V<sub>2</sub>Na<sub>5</sub>N<sub>5</sub> [C2/m]; revTPSS; magnetic moment per atom: 0.00 μB per atom
BaGeMoO<sub>6</sub> [Fddd]; HSE06; theoretical VBM–CBM gap: 4.23 eV
1T-titanium disulfide; r2SCAN+rVV10; E<sub>exf</sub>: 21.3 meV/Å²
PbLa2S4 [I-42d]; HSE06; theoretical E<sub>g</sub>^dir: 3.09 eV; theoretical E<sub>g</sub>^SOC: 2.55 eV
DyNdC<sub>4</sub> [C2/m]; r2SCAN; G: 43 GPa; Young's modulus: 115 GPa
ordered Mg<sub>0.25</sub>Hg<sub>0.25</sub>Cd<sub>0.5</sub>S(110) [I-42m]; r2SCAN+rVV10; E<sub>vac</sub> − E<sub>CBM</sub> (semilocal DFT): 4.66 eV; IE (semilocal DFT): 6.32 eV
ordered Mg<sub>0.5</sub>Zn<sub>0.5</sub>SnAs<sub>2</sub> [I-4]; an optimally tuned hybrid (PBE-based); tuned fraction of short-range exact exchange: 25.5 %; Wannier spread Ω of the orbital used for tuning: 3.46 Å²
Ba7Ti2Nb4O21 [R-3m]; r2SCAN; enthalpy of formation: -3.27 eV per atom